Calculated properties

Q: What does r2SCAN+rVV10 give for the (01-12) surface of beta-SrCN2 [No. 166]?
A: The VBM depth below vacuum is 4.44 eV.

Task: estimate the r2SCAN+rVV10 result for the (001) surface of Ca1 F6 Sn2 [No. 2].
Answer: VBM depth below vacuum 5.86 eV

Q: What does r2SCAN+rVV10 give for the (001) surface of O3 Pd1 Sr2 [No. 71]?
A: The VBM depth below vacuum is 3.01 eV.

Q: What does r2SCAN give for the (001) surface of Ba2 Ga1 Ge1 P1 [No. 11]?
A: The VBM depth below vacuum is 1.44 eV.

Q: What does r2SCAN give for the (21-34) surface of La3 O6 Y1 [No. 148]?
A: The VBM depth below vacuum is 4.27 eV.

Q: What does r2SCAN+rVV10 give for the (001) surface of Cr1 Cu1 P2 Se6 [No. 5]?
A: The VBM depth below vacuum is 5.22 eV.

Q: What does r2SCAN give for the (100) surface of Co1 Li1 N1 [No. 62]?
A: The VBM depth below vacuum is 1.78 eV.

Task: estimate the r2SCAN result for the (100) surface of CdSb2O6 [P42/mnm].
Answer: VBM depth below vacuum 8.29 eV

Task: estimate the r2SCAN result for the (010) surface of RbPrZnSe3 [Cmcm] (remark: 4f levels left out).
Answer: VBM depth below vacuum 3.66 eV

Q: What does r2SCAN give for the (110) surface of NiTa2O6 [P42/mnm]?
A: The VBM depth below vacuum is 6.77 eV.

Q: What does r2SCAN give for the (001) surface of Ca2 Mo1 O5 [No. 5]?
A: The VBM depth below vacuum is 5.46 eV.

Q: What does r2SCAN+rVV10 give for the (010) surface of Cu2 K1 Nb1 Se4 [No. 40]?
A: The VBM depth below vacuum is 4.57 eV.

Q: What does r2SCAN give for the (0001) surface of Mg1 O6 Sn1 Te1 [No. 163]?
A: The VBM depth below vacuum is 8.80 eV.

Q: What does r2SCAN+U give for the (110) surface of ludwigite-type Ni5SnO4(BO3)2 [No. 62]?
A: The VBM depth below vacuum is 5.60 eV.

Q: What does r2SCAN+rVV10 give for the (100) surface of UC5O6N2H2 [C2/c]?
A: The VBM depth below vacuum is 7.71 eV.

Q: What does r2SCAN give for the (10-10) surface of In1 O3 Si1 [No. 162]?
A: The VBM depth below vacuum is 7.88 eV.

Task: estimate the r2SCAN result for the (001) surface of Au1 N1 Sr2 [No. 63].
Answer: VBM depth below vacuum 2.91 eV

Task: estimate the r2SCAN result for the (110) surface of SiB3 [Imma].
Answer: VBM depth below vacuum 5.05 eV

Task: estimate the r2SCAN result for the (001) surface of Ac1 Nb1 O4 [No. 88].
Answer: VBM depth below vacuum 6.88 eV

Q: What does r2SCAN give for the (111) surface of CsGaO2 [Fd-3m]?
A: The VBM depth below vacuum is 3.37 eV.

Q: What does r2SCAN+rVV10 give for the (11-20) surface of Al1 Sb1 Te1 Zn1 [No. 160]?
A: The VBM depth below vacuum is 5.23 eV.

Q: What does r2SCAN+rVV10 give for the (11-1) surface of CsSb2F7 [C2/c]?
A: The VBM depth below vacuum is 7.09 eV.

Task: estimate the r2SCAN+rVV10 result for the (11-1) surface of Al2 Ge2 O7 [No. 15].
Answer: VBM depth below vacuum 8.31 eV

Task: estimate the r2SCAN result for the (010) surface of NaCuHf2Se5 [Cmcm].
Answer: VBM depth below vacuum 4.13 eV

Task: estimate the r2SCAN result for the (001) surface of As3 Ge3 K1 [No. 62].
Answer: VBM depth below vacuum 3.31 eV

Q: What does r2SCAN give for the (110) surface of Br3 Cd1 Rb1 [No. 62]?
A: The VBM depth below vacuum is 6.42 eV.

Q: What does r2SCAN give for the (100) surface of Ruddlesden-Popper Ca3Ti2O7?
A: The VBM depth below vacuum is 4.61 eV.

Q: What does r2SCAN+rVV10 give for the (001) surface of As1 C3 F8 N3 [No. 15]?
A: The VBM depth below vacuum is 8.98 eV.

Q: What does r2SCAN+rVV10 give for the (001) surface of As1 Sc1 Te3 [No. 11]?
A: The VBM depth below vacuum is 5.20 eV.

Q: What does r2SCAN give for the (101) surface of Ga24Ge5O46(CO2) [P2/m]?
A: The VBM depth below vacuum is 7.66 eV.

Task: estimate the r2SCAN result for the (100) surface of Hf1 N4 Zr2 [No. 62].
Answer: VBM depth below vacuum 5.46 eV

Q: What does r2SCAN+rVV10 give for the (10-1) surface of Bi1 Sc1 Se3 [No. 11]?
A: The VBM depth below vacuum is 5.74 eV.